When Na2PaSb2Se6 [C2/m] is calculated with r²SCAN+rVV10 shifted to the HSE06 gap, the long-wavelength limit of the optical refractive index n∞ is 2.87, the optical permittivity ε_opt is 8.24, the refractive index n (λ = 589 nm) is 3.20, the long-wavelength birefringence is 0.413, the refractive-index anisotropy at 589 nm is 0.605 and the direct absorption edge (α = 1 μm⁻¹) is 1.75 eV. We ran r²SCAN on Sr3Pd2Sn9 [Immm] and found that its width of the energy range where the principal components of Re ε differ in sign is 0.00 eV and its avg. Im ε_inter for λ from 800 to 2500 nm is 45. We ran r²SCAN on Lu1 N2 Y1 [R3̄m, rhombohedral] and found that its density-of-states mass of conduction electrons is 0.59 m_e, its effective density of states in the conduction band at 300 K is 1.1e+19 cm^-3, its effective mass (holes) is 0.48 m_e, its valence band DOS mass is 1.1 m_e, its VB effective density of states at 300 K is 3.1e+19 cm^-3 and its energy separation between the two highest valence bands is 0.00 eV. When Ti4AuGeN2 [P-6m2] is calculated with r²SCAN, the Ti–N nearest-neighbor distance is 2.07 Å, the Ti–Ge nearest-neighbor distance is 2.70 Å and the Ti–Au nearest-neighbor distance is 2.84 Å. When H4 N2 Na1 Rb1 [Pnma, orthorhombic] is calculated with r²SCAN+rVV10, the N–H nearest-neighbor distance is 1.02 Å, the Na–N nearest-neighbor distance is 2.42 Å and the Rb–N nearest-neighbor distance is 2.99 Å. We ran r²SCAN on Pt1 Sc1 Zn3 [Pm3̄m, cubic] and found that its absorption cross section per unit volume of a small sphere in water from 400 to 700 nm is 22 μm²/μm³ and its absorption cross section per unit volume of a small sphere in water from 700 to 1350 nm is 5.7 μm²/μm³. When Ba1 Pd2 Sn1 [Pmmn, orthorhombic] is calculated with r²SCAN, the average partial charge on barium by Bader partitioning is 1.31 e, the average partial charge on palladium by Bader partitioning is -0.70 e and the average partial charge on tin by Bader partitioning is 0.09 e. When As1 Zn1 Zr2 [P2₁/m, monoclinic] is calculated with r²SCAN, the Zr 4d PDOS at EF (states/eV/Zr atom) is 0.77, the Zn 3d PDOS at EF (states/eV/Zn atom) is 0.022, the As 4s PDOS at EF (states/eV/As atom) is 0.006 and the As 4p PDOS at EF (states/eV/As atom) is 0.047. We ran r²SCAN on O4 Pd1 Ru1 [Cmmm, orthorhombic] and found that its Ru–O nearest-neighbor distance is 1.94 Å and its Pd–O nearest-neighbor distance is 2.00 Å. We ran r²SCAN+rVV10 on ThTe3 [P21/m] and found that its hull distance is 0.0 meV/atom, its cohesive energy is 4.61 eV/atom, its density is 7.15 g/cm3 and its spin-orbit-corrected formation energy per atom is -1.137 eV/atom. Measurements on it find a density of 7.44 g/cm³ (monoclinic, X-ray). We ran r²SCAN on As1 Cr1 Mn2 N1 [I4̄2m, tetragonal] and found that its d ln μ/d ln V of the magnetic moment μ is 0.78 and its hydrostatic bulk modulus is 86.9 GPa. When Ru3 Ta2 V1 [Pmma, orthorhombic] is calculated with r²SCAN, the V–Ru nearest-neighbor distance is 2.53 Å and the Ta–Ru nearest-neighbor distance is 2.65 Å.